First-principles data

CaSiTeO6 (No. 149); a fit to the RPA's screening (on r2SCAN's bands); range-separation parameter μ: 1.46 Å⁻¹
Sc4In2O9 (No. 165); a fit to the RPA's screening (on r2SCAN's bands); range-separation parameter μ: 1.43 Å⁻¹
MgIn2O4 (Imma); a fit to the RPA's screening (on r2SCAN's bands); range-separation parameter μ: 1.38 Å⁻¹
LaCuOTe (P4/nmm); a fit to the RPA's screening (on r2SCAN's bands); range-separation parameter μ: 1.31 Å⁻¹
LaGeSbO6 (No. 149); a fit to the RPA's screening (on r2SCAN's bands); range-separation parameter μ: 1.43 Å⁻¹
Ga5P3Se3 (No. 9); a fit to the RPA's screening (on r2SCAN's bands); range-separation parameter μ: 1.22 Å⁻¹
pseudobrookite-type magnesium dititanate; a fit to the RPA's screening (on r2SCAN's bands); range-separation parameter μ: 1.39 Å⁻¹
La4O4SeS2 (No. 38); a fit to the RPA's screening (on r2SCAN's bands); range-separation parameter μ: 1.31 Å⁻¹
defect chalcopyrite zinc gallium telluride; a fit to the RPA's screening (on r2SCAN's bands); range-separation parameter μ: 1.16 Å⁻¹
Mg2GaSbO6 (No. 146); a fit to the RPA's screening (on r2SCAN's bands); range-separation parameter μ: 1.46 Å⁻¹
Zn4B6O13 (No. 217); a fit to the RPA's screening (on r2SCAN's bands); range-separation parameter μ: 1.49 Å⁻¹
ZnSnAsP (No. 24); a fit to the RPA's screening (on r2SCAN's bands); range-separation parameter μ: 1.20 Å⁻¹
Tl2TiO3 (No. 62); a fit to the RPA's screening (on r2SCAN's bands); range-separation parameter μ: 1.22 Å⁻¹
AgZn2InSe4 (No. 121); a fit to the RPA's screening (on r2SCAN's bands); range-separation parameter μ: 1.19 Å⁻¹
La4Ti3O12 (No. 148); a fit to the RPA's screening (on r2SCAN's bands); range-separation parameter μ: 1.46 Å⁻¹
Na6Hf2O7 (No. 2); a fit to the RPA's screening (on r2SCAN's bands); range-separation parameter μ: 1.32 Å⁻¹
Lu2ZrO5 (No. 63); a fit to the RPA's screening (on r2SCAN's bands); range-separation parameter μ: 1.38 Å⁻¹
AgZnInTe3 (No. 122); a fit to the RPA's screening (on r2SCAN's bands); range-separation parameter μ: 1.14 Å⁻¹
K2GeSi6O15 (No. 2); a fit to the RPA's screening (on r2SCAN's bands); range-separation parameter μ: 1.41 Å⁻¹
Ca5Ga6O14 (Cmc21); a fit to the RPA's screening (on r2SCAN's bands); range-separation parameter μ: 1.36 Å⁻¹
PbCu2O2 (No. 15); a fit to the RPA's screening (on r2SCAN's bands); range-separation parameter μ: 1.32 Å⁻¹
MgSiSbP (No. 24); a fit to the RPA's screening (on r2SCAN's bands); range-separation parameter μ: 1.16 Å⁻¹
Cu3TaTe4 (P-43m); a fit to the RPA's screening (on r2SCAN's bands); range-separation parameter μ: 1.23 Å⁻¹
InAl2N3 (No. 186); a fit to the RPA's screening (on r2SCAN's bands); range-separation parameter μ: 1.36 Å⁻¹